Task: estimate the r2SCAN result for the Sc₆GeS₄ (001) surface (space group Cmcm) (a half layer of S termination above Sc).
Answer: vacuum work function 3.86 eV

Task: estimate the r2SCAN+rVV10 result for GeAs₂Te₄ (space group R3̄m).
Answer: monolayer electron affinity χ 4.27 eV, overall nucleus-to-nucleus thickness of the 2D sheet 10.35 Å, relaxation strain of the exfoliated layer -0.6 %, interlayer distance in the bulk crystal 13.26 Å and shortest interatomic distance between layers 3.78 Å